hydroxylated monoclinic HfO2(-111), with 2.3 terminal OH and 2.3 bridging OH per nm², then modified (OH replaced by Br: 3.1 per nm²), recoil ejection of Br from the surface, kick along the outward normal to the Br atom, which has 2 Br-Hf bonds to the surface and lies 0.29 Å below the highest atom, 1.31 nm² cell at 0 K; r2SCAN molecular dynamics (remark: not checked against measurements); estimated outward kinetic energy of the ejected Br atom after a recoil of 6.36 eV: 0.36 eV; estimated outward kinetic energy of the ejected Br atom after a recoil of 7.474 eV: 1.57 eV